DFT results

Within PET-MAD-S 1.6 (machine-learned potential), Hf₆Zn₄CdSi (Cmmm, No. 65) is found to have a volume per atom of 18.0 Å3/atom.

As measured, LaCu5 (P6/mmm) has a formation enthalpy of -75.7 kJ/mol (298 K). Within r2SCAN+SOC, LaCu5 (F-43m) is found to have a heat of formation of -0.09 eV/atom.

Within PBEsol+D3(BJ), CdZn₂S₂Se (R3m, No. 160) (remark: doubtful: it includes the strain energy of another functional's geometry) is found to have a heat of formation of -0.67 eV/atom.

CaZnSi (P6₃/mmc, No. 194) was studied in N12-SX, where its theoretical bandgap energy equals 0.00 eV.

IrCu₅ (R32, No. 155) was studied in PET-OMat-S (machine-learned potential), where its C44 equals 42.06 GPa, its ν (Hill average) equals 0.356, its v_L (polycrystal) equals 4.612 km s⁻¹, its transverse sound velocity v_t of the polycrystalline aggregate equals 2.182 km s⁻¹ and its Debye temperature from elastic wave velocities equals 315.5 K.

Within MS-PBEl, SrCd₅ (F4̄3m, No. 216) is found to have a heat of formation of -0.16 eV/atom.

Within r2SCAN, Cs₂NaNbOF₅ (I4mm, No. 107) (+1% strain applied along the [110] axis) is found to have a volume per atom of 17.5 Å3/atom.

Within PBEsol+SOC, an ultrathin sheet of NpI₃ is found to have a net magnetization of 0.92 μ_B/atom.

Ba₂TlSbO₆ (R3̄, No. 148) was studied in PBEsol, where its density equals 7.798 g/cc, its average nearest-neighbor distance ⟨d_NN⟩ equals 2.164 Å, its unit-cell parameter a equals 5.977 Å, its c lattice constant equals 14.39 Å and its mean bond length between the Sb site and its 6 nearest neighbours equals 2.002 Å.

Within r2SCAN, Hg2Cd3Te5 (R3m) (-1% biaxial strain in the (11-20) plane) is found to have a volume per atom of 35.0 Å3/atom.

Within PBEsol, ordered Ga₀.₅Al₀.₅P₀.₆₂₅As₀.₃₇₅ (Pmm2, No. 25) (remark: without LO-TO splitting) is found to have a top zone-centre optical mode of 443 cm^-1.

PdAuSb₂ (P3̄m1, No. 164) (under an applied pressure of 2 GPa) was studied in r2SCAN, where its B_0 equals 111 GPa.

Within LDA, Pt₂FeCo (Imm2, No. 44) is found to have a net magnetization of 1.33 μ_B/atom.

Hf₄SnS₇Se₃ (P3m1, No. 156) (+1.6% strain applied along the [112̄0] axis) was studied in rev-vdW-DF2, where its ΔE vs. the undeformed cell equals 2.132 meV per atom and its stress along the uniaxial loading direction (positive for tension) equals 1.900 GPa.

Within PET-MAD-S 1.6 (machine-learned potential), Nb₂WS₂Se₄ (P3m1, No. 156) (remark: doubtful: it includes the strain energy of another functional's geometry) is found to have a heat of formation of -0.91 eV/atom.

Within r2SCAN, MoSn₄C₅ (P3m1, No. 156) is found to have a reflectivity R(λ = 589 nm) of 28.42 %, a refractive index n (λ = 589 nm) of 3.040, a k (589 nm) of 0.817, a refractive index n (λ = 193 nm) of 2.200 and a k (193 nm) of 2.167.

GaAl3BP5 (R3m) (-1% biaxial strain in the (10-10) plane) was studied in GW (G0W0 from PBEsol), where its theoretical bandgap energy equals 1.72 eV.

In2Ga5PSb6 (R3m) was studied in r2SCAN, where its unit-cell parameter a equals 4.358 Å, its c lattice constant equals 75.00 Å, its density equals 5.411 g/cc, its average nearest-neighbor distance ⟨d_NN⟩ equals 2.630 Å, its shortest In–neighbor distance in the first coordination shell equals 2.753 Å and its d_max from In to its first coordination shell equals 2.821 Å.

Within PBEsol, Ca₃Hg₃As₂Sb (P6̄2m, No. 189) (remark: doubtful) is found to have a N(E) within ~0.2 eV of E_F of 0.296 states/eV per atom.

Within r2SCAN, ordered Cd₀.₅Hg₀.₅S₀.₂₅Te₀.₇₅ (P3m1, No. 156) is found to have a unit-cell parameter a of 4.532 Å, a c lattice constant of 14.81 Å, a density of 6.560 g/cc and an average nearest-neighbor distance ⟨d_NN⟩ of 2.732 Å.

Within GFN1-xTB (tight binding), 2H-NbS2 (P63/mmc) (+0.75% uniaxial strain along [1-100]) (remark: doubtful: it relaxed to a cell whose proportions differ from the given one's by over 8%) is found to have a volume per atom of 15.7 Å3/atom.

C₆H₁₈Cr₂N₁₂ (R3̄, No. 148) (+0.8% strain applied along the [11̄00] axis) was studied in r2SCAN+rVV10, where its theoretical bandgap energy equals 2.89 eV.

Within r2SCAN, ordered In₀.₆₂₅Al₀.₃₇₅P₀.₅Sb₀.₅ (R3m, No. 160) is found to have a volume per atom of 28.2 Å3/atom.

Hf₂Ti₃Fe (R3̄m, No. 166) was studied in r2SCAN, where its density equals 8.973 g/cc, its average nearest-neighbor distance ⟨d_NN⟩ equals 2.614 Å, its unit-cell parameter a equals 5.579 Å, its c lattice constant equals 11.46 Å and its mean bond length between the Ti site and its 6 nearest neighbours equals 2.692 Å.